Simulation summary

Cu6FeTiSe8 [No. 111] | r²SCAN + spin-orbit coupling | magneto-crystalline anisotropy energy density K_MCA 0.12 MJ/m³ | magnetic anisotropy energy (MAE) 0.26 meV per magnetic atom | net spin magnetization 0.07 T